At the rev-vdW-DF2 level, P(OEt)3 adsorbed on bare Cu(111) (0.67 intact molecules per nm²) shows a shortest P_ads–Cu_surf bond distance of 2.24 Å.